In experiments on undoped SrBi2O6 (P-31m), the optical gap is 1.93 eV (diffuse reflectance). We ran HSE06 on Nb substituting for Bi in SrBi2O6 in P-31m (25% Nb) and found that its calculated largest energy gap near the Fermi level is 2.831 eV and its calculated E_LUMO − E_HOMO is 2.831 eV.

When MgCd5Zn6S9Se3 in Cm (close pair) is calculated with HSE06, the calculated largest energy gap near the Fermi level is 1.635 eV, the calculated E_LUMO − E_HOMO is 1.635 eV and the pair interaction energy (negative = attractive) is 0.022 eV.

We ran r2SCANh on monoclinic ZnAg₂SiO₄ in Pc and found that its calculated largest energy gap near the Fermi level is 1.891 eV and its calculated E_LUMO − E_HOMO is 1.891 eV.

When lead at the indium position (site 2 of 3) in monoclinic Al₂GaIn₃As₆ in Cm (1 in 9) is calculated with HSE06, the calculated largest energy gap near the Fermi level is 0.664 eV and the calculated E_LUMO − E_HOMO is 0.000 eV.